First-principles data

Crystal	Space group	Case	Functional	Remark	Result
aqueous cleavage of the Si-N bond of Si(OSi(OH)3)(OH)2-NHSiH3 (a cluster model of nitride with silica on it) by HF with H3PO4	-	3 further explicit waters, etchant at 1 mol/L, its parts already together, associative path	LC-ωPBE-D3(BJ)/SMD//B3LYP-D4	this method missed its lab check; ωB97M-V's Si-N barriers are far below those from measured etch rates	maximum Gibbs energy rise from the reactants or any minimum to a later transition state at 25 °C 23.9 kJ/mol; log10 of the per-bond transition state theory rate in s⁻¹ at 25 °C with 1 M preformed etchant complex 8.6
C	Fd-3m	Al on C's site next to O on C's site, charge -2, C1 symmetry	PBEsol at r2SCAN's lattice	-	O-C bond distance at the defect site 1.294 Å
H_i defect in amorphous In-W oxide, cation ratio In:W = 5:1	-	165-atom sample no. 3, Fermi level at the conduction band minimum, against ½H2	HISS	a learned potential made the glass; the activation energy is too high, to judge by measurements on In-Ga-Zn oxides	combined formation (lowest) and long-range migration energy, E_f + Eb, in the +1 charge state 0.97 eV
amorphous HfO2 with 6.7 OH per nm²	-	surface Hf atom (bonded to 6 O, and to Cl of the adsorbate; 1.4 Å below the adsorbate-free surface's top heavy atom) beside intact adsorbed SiMeCl3, coverage 0.84 per nm²	PBEsol ΔSCF on r2SCAN+rVV10 geometries	its lab check passed, but had no case like this; one small patch, and a learned potential made the glass; its calibration, in a metal, may not carry over; at best metastable, as a reacted form is lower; a bond of the surface opens; less sure for a transition metal in a compound	Hf 4f7/2 BE (vs. E_vac of the adsorbate-free surface, one-point calibration to experiment) 20.84 eV
Ru(0001) (clean)	-	band of the torsion of CH3 bonded to N (the higher in wavenumber of 2 such; 6 modes per cell) at the reacting site after the step Ta(NMe2)5 → Ta(NMe2)4* + NMe2*, 1.0 nm² cell	r2SCAN+rVV10	the product may have lower forms	share of the assigned vibration in the band 77 %
vapor-phase ligand metathesis of WF₆ with In(CH₃)₃ giving W(CH₃)F₅ and In(CH₃)₂F	-	-	transition-state theory with Eckart tunneling on r2SCAN-D4//ωB97X-D3(BJ) (ωB97X-V for some structures)	not checked against measurements	log₁₀[k∞(100 °C)/(cm³ molec⁻¹ s⁻¹)] -21.5; log₁₀[k∞(200 °C)/(cm³ molec⁻¹ s⁻¹)] -20.2; log₁₀[k∞(300 °C)/(cm³ molec⁻¹ s⁻¹)] -19.3; log₁₀[k∞(400 °C)/(cm³ molec⁻¹ s⁻¹)] -18.7
α-quartz GeO2	P3121	B on Ge's site, net spin 1 μB at charge 0 and 0 μB at charge -1	DD-r2SCAN	other motions may carry the capture; the carrier changes its orbital on the way; one vibration describes it poorly; such barriers missed their lab check, and real ones can be far lower	hole capture barrier from Marcus theory (initial charge state -1) 0.28 eV
C diffusion along the coincidence interface of Ru(0001) with β-Si3N4(0001)	-	matched at 25:3 surface cells, rotated by 30°, Si3N4 strained by 2.6% and 2.6%	RPBE	the same calculation in r2SCAN missed its lab check; an idealized interface	relative energy of substitutional C, referenced to the most stable C state there 1.35 eV; relative stability of the C interstitial (energy above the lowest-energy C state there) 0.00 eV
a single Ni adatom on W(110) under 3% of biaxial tension	-	-	RPBE	not checked against measurements	Ea for hopping along the fast-diffusion direction 0.426 eV
RhSi	Pnma	Pt migration by the vacancy mechanism, on Rh's site, paired with a vacancy of Rh, axes b < a < c	DFT-r2SCAN	-	Bader charge on Pt in the most stable configuration -1.50 e; Pt magnetic moment in the lowest-energy configuration 0 μB; relaxation volume in the lowest-energy state -2.9 Å3; shortest Pt-Si distance in the lowest-energy state 2.39 Å; shortest Pt-Rh distance in the lowest-energy state 2.88 Å
cluster of 2 Nb atoms on the bare GaAs(110) surface	-	unreacted with the surface	rev-vdW-DF2	the same calculation in r2SCAN+rVV10 missed its lab check; an atom lies within the surface; rests on an intact structure that is metastable against reacting with the surface	relative energy of the upright or heaped isomer with respect to the flat-lying isomer -0.23 eV
Mg₃CdTe₄	P4̄3m	platinum-for-magnesium substitution, an ordered alloy	DD-RSH-CAM	spin-orbit coupling matters here, and is left out; less sure for a partly filled d or f shell; a charge may not be stable	ε(+2/+1) − Ev 0.11 eV; Ec − ε(+2/+1) 3.24 eV
SiO₂ (amorphous, surface OH: 4.1 nm⁻²)	-	band of the Si-O stretch of OH bonded to Si (mixed with the Si-O stretch of O bonded to Hf and Si; one mode per cell) at the reacting site before the step (O)2Hf(NEtMe)2* + H2O → (O)2Hf(NEtMe)(OH)* + HNEtMe (earlier: Hf(NEtMe)4 binds at O-H and loses NEtMe as HNEtMe, then the grafted group loses NEtMe as HNEtMe to another O-H), 1.5 nm² cell	DFT-PBEsol	not checked against measurements; one small patch, and a learned potential made the glass; rough, from few k-points	IR intensity per cell summed over both in-plane directions 240 km/mol
a Ga vacancy near the interface of SiO2 on the polar faces of Al0.25Ga0.75N	-	5.8 Å into the Al0.25Ga0.75N from interface 1, the metal face, (0001), of Al0.25Ga0.75N against SiO2, at a site bonded to 4 N	DFT-HSE06	one site in one model; the defect moves or rebonds away from this site; this method missed its lab check	14N isotropic hyperfine interaction at the main spin-bearing atom, charge state +2 53.1 MHz
cyclo[C(CH₃)CH₂CH₂CH₂CH₂]* → cyclo[C(CH₃)CH₂CH₂CH₂CH]* + H* over Si-terminated HfSi(210) in the b < c < a axis setting	-	-	rev-vdW-DF2	not checked against measurements	ΔEr (each adsorbed species calculated separately) -0.01 eV
gas-phase oxidative-addition pathway from IrH(CO)₃ + SiH₂Cl₂ to IrH(SiH₂Cl)Cl(CO)₃	-	-	PBE0-D3(BJ)//ωB97X-D3(BJ)	the same calculation in ωB97M-V missed its lab check on activation energies	singlet TS enthalpy relative to isolated reactants (T = 298 K) 47.7 kJ/mol
wurtzite gallium nitride	-	nitrogen interstitial adjacent to a silicon-for-gallium substitution, charge +1, spin 1/2, about Cs symmetry, nucleus: N with 4 Ga at 1.92 to 1.95 Å, 2.85 Å from the atom with the most spin, mean of 2 alike	DD-PBE0 on HSE06 geometries	-	¹⁴N isotropic hyperfine coupling constant 4.37 MHz; dipolar hyperfine coupling T of ¹⁴N (A∥ = A_iso + 2T) 1.27 MHz; CQ(¹⁴N) -0.65 MHz; Voronoi spin population of the atom 0.022 electrons
β-phase Si₃N₄ (0001) surface functionalized with OH at 6.0 groups/nm² and NH at 6.0 groups/nm²	-	etch step (*N)2(*NH)SiF + HF(g) + NH3(g) → (*N)(*NH)SiF2 + *NH + NH3(g) (HF breaking the Si-N back bond (to *N), with NH3 as the proton's relay), 1.50 nm² cell	r2SCAN+rVV10	not checked against measurements; a proton is already shared or passed in the adsorbed state; the surface is metastable, as it has a lower form	combined adsorption energy E_ads of both molecules in the pre-reaction complex (negative if favourable) -1.52 eV
wet-etch step in which aqueous HF₂⁻ breaks the Si-O bond of the SiO₂ cluster model SiF₃-OSiH₃	-	1 further explicit water, etchant at 1 mol/L, associative path	ωB97M-V/SMD//B3LYP-D4	this method missed its lab check; with so few waters the barrier may be far off	maximum Gibbs energy rise from the reactants or any minimum to a later transition state at 25 °C 27.8 kJ/mol; log10 of the Eyring rate constant per bond (s⁻¹) at 25 °C and 1 M etchant 7.9
vapor-phase ligand metathesis of RuH(O)F₃ with SiH₄ giving RuH₂(O)F₂ and SiH₃F	-	-	ωB97M-V//ωB97X-D3(BJ)	not checked against measurements; a species has a lower, rearranged form	singlet TS enthalpy relative to isolated reactants (T = 298 K) 49.5 kJ/mol
hydroxylated α-Al2O3(0001), with 15.3 bridging OH per nm²	-	C atom (in a molecule with no bond to the surface; bonded to H and 2 N; C-N 1.33 to 1.34 Å) of intact adsorbed 1,2,4-triazole, coverage 0.73 per nm²	HSE06 ΔSCF on r2SCAN+rVV10 geometries	not checked against measurements	core-level C 1s binding-energy shift (relative to C bonded to H and 2 N in gaseous triazole, 1.32 and 1.34 Å from its heavy neighbours) -1.49 eV
aqueous half-reaction [TeOF2(OH)3]⁻ + 2 H⁺ + 2 e⁻ ⇌ [TeF2(OH)3]⁻ + H2O	-	-	r2SCAN-D4/SMD//B3LYP-D4 with no outer waters	the same calculation in ωB97M-V/SMD missed its lab check; the method's mean absolute error on like measurements is 0.26 V	E°_red (vs. SHE) 0.93 V
titanium diboride (TiB₂)	P6/mmm	AlB2-type structure, in shear on (0001) along [2-1-10], other stresses relaxed	RPBE	-	τ_true at shear strain γ = 21% 39.2 GPa; τ_true at shear strain γ = 24.5% 41.6 GPa; τ_true at shear strain γ = 28% 42.8 GPa; τ_true at shear strain γ = 31.5% 42.5 GPa; τ_true at shear strain γ = 35% 41.5 GPa
amorphous In-Ga-O with In:Ga = 3:1	-	O atom (neighbours In at 2.12 Å (which has 5 O), In at 2.21 Å (5 O), In at 2.21 Å (6 O), In at 2.23 Å (6 O); 2.67 Å from the defect) at an O vacancy (charge 0; the missing O was bonded to 4 In; nearest metals In at 1.8 Å, In at 2.0 Å, In at 2.4 Å, In at 2.6 Å and In at 3.3 Å)	DFT-r2SCAN	not checked against measurements; a learned potential made the glass; it may ionize in a larger cell; with the core hole its sign may differ	initial-state O 1s core-level binding energy shift relative to the O average in the defect-free film 0.17 eV; initial-state O 1s core-level shift (CLS) from the same atom's binding energy in the pristine structure 0.35 eV
a-InGaZnO (In:Ga:Zn = 2:1:2)	-	O atom (bonded to 1 In and 3 Zn; to 2 In and 1 Zn without the defect; 2.48 Å from the defect) at an O vacancy with one H 3.5 Å away (charge -1; as H on metal; the missing O was bonded to 2 In and 1 Zn; the metals nearest to the vacant site are In at 1.6 Å, Zn at 1.7 Å, Zn at 1.8 Å, In at 3.6 Å and Zn at 4.0 Å)	LAK on r2SCAN geometries	such values missed their lab check; a learned potential made the glass; metals trap two of the electrons, and in HSE06 such forms are almost never as stable as charge +1	C_Q(¹⁷O) 3.63 MHz
amorphous AlOF	-	ligand transfer F* + AlCl2(CH3) → Cl* + AlFCl(CH3), which hands Cl to a top Al atom (originally bonded to 4 F and 2 O), 1.39 nm² cell	r2SCAN+rVV10	not checked against measurements; one site of one small amorphous model; the starting site has a lower form	energy of the most stable bound state found, relative to the separated reactants -2.12 eV; E(separated products) − E(most strongly bound state found) 2.21 eV
additional iridium atom in the amorphous Ta₃N₅ matrix	-	charge +2, mean over cells	DFT-r2SCAN	not checked against measurements; a learned potential made the glass; a lower path may be missing; charge or spin leaves the guest in some cells	diffusion barrier for 10 Å of travel starting at the global-minimum site 2.53 eV
hafnium at the coincidence-lattice interface of copper (111) with the aluminum-terminated (0001) face of α-phase Al₂O₃	-	one solute atom per 0.72 nm², matched at 13:4 surface cells, rotated by 13.9°, Al2O3 strained by -4.2% and -4.2%	DFT-r2SCAN	this method missed its lab check; an idealized interface, with no sites tried inside the Al2O3; the cell's two interfaces act on each other across the thin layer; the fracture surfaces are metastable	Rice-Wang change in work of separation per solute atom, solute on the Cu fracture surface (negative if embrittling) 1.38 eV; change in work of separation per unit area (solute on the Cu fracture surface) 0.31 J/m²
a-InGaZnO (In:Ga:Zn = 3:1:1)	-	O atom (bonded to 1 In and 2 Ga; 2.83 Å from the defect) at an O vacancy holding one H (charge -1; as H on metal; the missing O was bonded to 3 In and 1 Zn; nearest metals In at 2.0 Å, Zn at 2.2 Å, In at 2.3 Å, In at 2.3 Å and Ga at 3.0 Å)	HSE06 on r2SCAN geometries	such values missed their lab check; a learned potential made the glass; it may ionize in a larger cell; metals trap two of the electrons, and in HSE06 such forms are almost never as stable as charge +1; includes a lasting rearrangement of the glass	C_Q(¹⁷O) 4.64 MHz
amorphous SiO₂ capacitor with W(110) electrodes and 1.8 excess O atoms per nm²	-	O atom (bonded to 1 Si at 1.64 Å and 2 W at 2.05 to 2.24 Å; 2.1 Å from the defect's centre; 1.3 Å outside the electrode's outer plane) at a W vacancy (in the electrode's outer plane) in a stack	PBEsol ΔSCF on r2SCAN geometries	atoms' shifts narrowly missed their lab check; one small model of the interface; the stack has a lower, rebuilt form; the shift's zero is unsure by a few tenths of an eV	ΔBE(O 1s) vs. the defect-free a-SiO₂ average at 3–5.5 Å from the metal -0.90 eV; initial-state component of the O 1s CLS vs. the mean line in defect-free a-SiO₂ at 3–5.5 Å from the metal 0.58 eV; final-state binding-energy shift ΔE_final of O 1s w.r.t. the site average in pristine a-SiO₂ at a distance of 3 to 5.5 Å from the metal -1.48 eV
gaseous methylamine (MeNH2)	-	N atom (bonded to 2 H and C), isolated molecule	all-electron r2SCAN ΔSCF on r2SCAN+rVV10 geometries	-	N 1s BE shift from N with 3 bonded H neighbors in NH₃ vapor -0.42 eV
near-interfacial V_O defect with one F atom added, a-HfO₂ on a-Al₂O₃	-	5.5 Å into the amorphous HfO2 from interface 1	DFT-r2SCAN	one site in one model; shallow levels aren't counted; includes a wider rearrangement of the stack	lowest-formation-energy charge state across the whole amorphous HfO₂ band gap 1 e